Crystal  Space group  Case  Theory  Remark  Result
bare RuAl(110)  -  surface Ru atom (bonded to 6 Al and 4 Ru, and to Cl and Mo of the adsorbate; 0.2 Å above the adsorbate-free surface's top heavy atom) beside reacted MoOCl4 (split into Cl3MoO (on Al and Ru) and Cl (on Al and Ru)), coverage 1.00 per nm²  PBEsol ΔSCF on r2SCAN+rVV10 geometries  its lab check passed, but had no case like this; other products may be lower  Ru 3d5/2 core-level shift with respect to the substrate line 0.23 eV
W (110), bare  -  reaction [C5H14NSi]* + AlEt3 → Et* + [C5H14NSi]AlEt2* (AlEt3 = triethylaluminium) at a full inhibitor layer of (dimethylamino)trimethylsilane (bound by SiMe3(NMe2) → SiC5H14N* + ½ H2; 2.0 per nm²), surface cell area 1.48 nm², p = 10 Pa  transition-state theory on r2SCAN+rVV10  not checked against measurements; with estimated vibrations  base-10 logarithm of the Arrhenius A factor for reaction from the adsorbed precursor state in s⁻¹ at 250 °C 10.8; log10 of the first-order rate constant for reaction of the adsorbed species, in s⁻¹, at 250 °C -7.5
Si3N4 on Si(001)  -  Si atom (bonded to 3 Si at 2.43 to 2.50 Å; 2.5 Å from the defect's centre; 2.0 Å into the Si from the interface) at a Si vacancy with added 2 H (charge -1; spin moment 1 μB; 4.3 Å into the Si from the interface) in a stack  DFT-HSE06  one small model of the interface  ground-state intrinsic atomic orbital (IAO) charge on the silicon atom -0.17 e
near-surface N out-diffusion in Cu(100)  -  1.7 N atoms/nm², from the most stable subsurface site within 2.15 Å of the surface to the most stable surface site  r2SCAN+rVV10 + harmonic transition-state theory on rescaled rev-vdW-DF2 geometries and vibrations  -  log₁₀[k(200 °C)/s⁻¹] 12.2; log₁₀[k(300 °C)/s⁻¹] 12.4; log₁₀[k(400 °C)/s⁻¹] 12.5
surface reaction cyclo[CH(CH2CH3)CH2CH2CH2CH2](ads) → cyclo[C(CH2CH3)CH2CH2CH2CH2](ads) + H(ads) on Ir(211)  -  -  rev-vdW-DF2  not checked against measurements  reaction energy with each species adsorbed separately -0.61 eV
otherwise clean Si(001)-(2×1) with one subsurface Ge atom directly below the reaction site  -  reaction Cl* + H* → HCl(g) (recombinative desorption) at neighbouring atoms of two dimers in one row (Si-Cl and Si-H), 2.36 nm² supercell  r2SCAN+rVV10  not checked against measurements  energy of reaction to the separated products 2.82 eV
ordered Hf0.5Zr0.5O2  Cmmm  boron-on-oxygen substitution (B(O)), at the 4j Wyckoff position with 2 Hf and 1 Zr nearest neighbors at an average distance of 2.10 Å  DD-RSH-CAM  a charge may not be stable  charge-state transition level (+3/+4) referenced to the VBM 4.04 eV; charge-state transition level (+3/+4) under the CBM 2.41 eV
an isolated pair of neutral Sr and Nb atoms  -  lowest electronic state found, relative to the separate atoms  scalar-relativistic Hartree-Fock  not checked against measurements  V(r = 0.7 Å) 777.4 eV; V(r = 0.8 Å) 492.8 eV; V(r = 0.9 Å) 319.0 eV; V(r = 1 Å) 209.5 eV; V(r = 1.1 Å) 139.0 eV; V(r = 1.2 Å) 92.49 eV
wurtzite ZnO with Mg on 25% of the cation sites, with the dopants filling whole columns along c  -  stress-free, Zn36Mg12O48 cell  DFT-r2SCAN  not checked against measurements  ε_⊥^S (static, E ⊥ c) 7.66; clamped static relative permittivity along the c axis 8.57
(111) face of molybdenum with one phosphorus atom incorporated substitutionally in its first atomic layer  -  -  RPBE on rescaled rev-vdW-DF2 geometries  the same calculation in rev-vdW-DF2 missed its lab check on pure metals  ΔE_sub (P from PH3(g) − 3/2 H2(g), Mo to Mo(s)) -1.97 eV; ΔE_seg (this site minus the equivalent site at 5.2 Å depth) -2.51 eV
a-InGaZnO4 model prepared by cooling at 3 K/ps  -  O atom (bonded to 1 In and 2 Ga; 3.32 Å from the defect) at interstitial H (charge -1; as a hydroxyl; nearest metals Ga at 2.4 Å, Ga at 2.5 Å, Zn at 2.5 Å, Ga at 2.8 Å and In at 2.8 Å)  LAK on r2SCAN geometries  such values missed their lab check; a learned potential made the glass; the structure isn't a minimum in HSE06; metals trap two of the electrons, and in HSE06 such forms are almost never as stable as charge +1; includes a lasting rearrangement of the glass  C_Q(¹⁷O) 4.73 MHz
gas-phase ion-pair formation e⁻ + InH2(OiPr) → InH2⁻ + OiPr⁺ (rearranged) + e⁻  -  -  PBE0-D3(BJ)//ωB97X-D3(BJ)  not checked against measurements  thermodynamic energy threshold E_thr at 0 K 7.54 eV